Simulation summary

vdW-DF-C09 run on ZnIrCl6 (space group R-3) finished: mean density of states in a window of roughly ±0.2 eV centred on E_F = 0.658 states/eV per atom
DFT (PBEsol) run on BaBF5 (space group Pmn21), (001) in-plane biaxial strain of +0.5% finished: calculated band gap = 7.71 eV
r²SCAN+D3(BJ) run on sodium metaniobate (space group Pm-3m), at p = 8 GPa (remark: doubtful) finished: electron band mass = 0.41 mₑ
r2SCAN meta-GGA run on CrNiF6 (space group R-3), (0001) in-plane biaxial strain of -3% finished: maximum site-projected spin moment = 1.823 Bohr magnetons, strain energy E_s = 3.957 meV per atom, average in-plane stress (tensile positive) = -2.036 GPa
CHGNet 0.3.0 (machine-learned potential) run on Ni3Ga (space group I4/mmm) (remark: doubtful: it relaxed to a cell whose proportions differ from the given one's by over 8%) finished: cell volume per atom = 11.4 Å³ per atom
DFT-LDA run on SnSi4C3Ge2 (space group Imm2) finished: cell volume per atom = 15.7 Å³ per atom
HSE06 hybrid DFT run on Cu4CdSi2S7 (space group C2) finished: calculated minimum direct band gap = 2.455 eV
HSE06 hybrid DFT run on BaSr2Hg4 (space group Immm) finished: cell volume per atom = 33.9 Å³ per atom
optB88-vdW run on chalcopyrite cadmium germanium diphosphide finished: formation energy = -0.08 eV atom⁻¹; vs experiment: formation enthalpy -97.2 kJ/mol
DFT (PBEsol) run on FeCo2Rh (space group I-4m2) (remark: without LO-TO splitting) finished: highest phonon wavenumber at q = 0 (without LO–TO splitting) = 266 cm-1
HSE06 hybrid DFT run on indium orthovanadate (space group I41/a), keeping the ScVO4 lattice finished: calculated band gap = 3.29 eV
BEEF-vdW run on ZrSnS2Te2 (space group P-3m1) (remark: without LO-TO splitting) finished: highest phonon wavenumber at q = 0 (without LO–TO splitting) = 283 cm-1